GGA-PBEsol run on Ge2PdPt(010) slab (Pmn21), 5.7 Å thick film finished: E_surf = 1.52 J m⁻²
MACE-MPA-0+D3(BJ) (machine-learned potential) run on beta-HgS (F-43m), (110) surface, 16.6 Å film finished: E_surf = 0.34 J m⁻²
GGA-PBE run on Pb2STe(110) slab (P4/mmm), 6.3 Å thick film finished: E_surf = 0.06 J m⁻²
r²SCAN run on scheelite-type GeO4Zr(001) slab, 5.3 Å thick film finished: E_surf = 1.11 J m⁻²
DFT-LDA run on HfIn2Zr(010) slab (P21/m), 8.2 Å thick film (remark: doubtful: it includes the strain energy of another functional's geometry) finished: E_surf = 1.68 J m⁻²
TPSS run on tetragonal SiS2 (I-42d), (110) surface, 7.6 Å film (remark: doubtful: it includes the strain energy of another functional's geometry) finished: E_surf = 0.54 J m⁻²
MACE-MPA-0 (machine-learned potential) run on Al2GaSb3(010) slab (Imm2), 19.8 Å thick film finished: E_surf = 0.53 J m⁻²
GGA-PBE run on GeNi2Si(010) slab (Pmc21), 11.5 Å thick film finished: E_surf = 1.90 J m⁻²
RPBE run on epsilon-NTi2(001) slab (P42/mnm), 7.6 Å thick film finished: E_surf = 2.59 J m⁻²
GGA-PBEsol run on C49 Ge2Hf(001) slab, 3.8 Å thick film finished: E_surf = 1.46 J m⁻²
SevenNet-0+D3(BJ) (machine-learned potential) run on La3O6Y(11-20) slab (P3m1), 5.8 Å thick film finished: E_surf = 1.31 J m⁻²
PBE+D3(BJ) run on SiC3 (R3m), (11-20) surface, 8.5 Å film (remark: doubtful: it includes the strain energy of another functional's geometry) finished: E_surf = 2.52 J m⁻²
SevenNet-l3i5 (machine-learned potential) run on CoNiGeSi (Pmc21), (010) surface, 17.2 Å film finished: E_surf = 1.76 J m⁻²
GGA-PBEsol run on MgIn2 (C2/m), (010) surface, 4.3 Å film finished: E_surf = 0.70 J m⁻²
PET-OMAD-S (machine-learned potential) run on PdSSe(001) slab (P21/c), 5.7 Å thick film finished: E_surf = 0.65 J m⁻²
GGA-PBEsol run on Co2FeP2W(100) slab (Pmn21), 5.4 Å thick film finished: E_surf = 2.57 J m⁻²
GGA-PBEsol run on IrO4W(010) slab (Cmmm), 6.7 Å thick film finished: E_surf = 1.21 J m⁻²
rigid-ion Morse (force field) run on GeSi3O8 (Immm), (001) surface, 9.1 Å film finished: E_surf = 1.94 J m⁻²
DFT-LDA run on CCdSeZr(11-20) slab (P3m1), 6.0 Å thick film (remark: doubtful: it includes the strain energy of another functional's geometry) finished: E_surf = 0.66 J m⁻²
WC run on Ta2NbAl9 (C2/m), (100) surface, 12.7 Å film (remark: doubtful: it includes the strain energy of another functional's geometry) finished: E_surf = 2.50 J m⁻²
WC run on TaNbN2 (Imm2), (100) surface, 8.9 Å film (remark: doubtful: it includes the strain energy of another functional's geometry) finished: E_surf = 3.44 J m⁻²
GGA-PBEsol run on Nb2O5(010) slab (Pmmn), 19.3 Å thick film finished: E_surf = 0.72 J m⁻²
DFT-LDA run on S2ScTl(11-20) slab (P63/mmc), 7.5 Å thick film (remark: doubtful: it includes the strain energy of another functional's geometry) finished: E_surf = 0.72 J m⁻²
SevenNet-l3i5 (machine-learned potential) run on ThCoSi3 (I4mm), (100) surface, 6.2 Å film finished: E_surf = 1.21 J m⁻²
DFT-LDA run on AlTaO4 (C2/m), (100) surface, 5.8 Å film (remark: doubtful: it includes the strain energy of another functional's geometry) finished: E_surf = 0.97 J m⁻²
optB88-vdW run on Cd3MgO4(010) slab (Amm2), 8.7 Å thick film (remark: doubtful: it includes the strain energy of another functional's geometry) finished: E_surf = 2.06 J m⁻²
GGA-PBEsol run on AuGa (Pnma), (010) surface, 5.6 Å film (remark: doubtful: it includes the strain energy of another functional's geometry) finished: E_surf = 0.96 J m⁻²
GGA-PBEsol run on Ta2NbC3 (Immm), (001) surface, 14.3 Å film finished: E_surf = 3.84 J m⁻²
GGA-PBE run on antifluorite K2O(110) slab (Fm-3m), 11.2 Å thick film (remark: doubtful: it includes the strain energy of another functional's geometry) finished: E_surf = 0.30 J m⁻²
GGA-PBE run on Ga2Al3Sb5 (Cm), (010) surface, 6.6 Å film finished: E_surf = 0.53 J m⁻²
EAM (force field) run on Ta (Im-3m), (110) surface, 9.3 Å film finished: E_surf = 1.76 J m⁻²; vs measured: Ta (Im-3m): mean surface energy = 2.5 J/m² (solid-vapor, at the melting point)
GGA-PBE run on Ge2Se2SnTe(11-20) slab (P3m1), 8.3 Å thick film finished: E_surf = 0.19 J m⁻²